Computed values

Crystal; Symmetry; Method; Remark; Energy of mixing from Sn2Ge2Se3Te and Sn2Ge2S3Te in the Pm structure [meV/atom]
Sn2Ge2SeS2Te; Pm; PET-MAD-S 1.6 (machine-learned potential); doubtful: it includes the strain energy of another functional's geometry; 0.642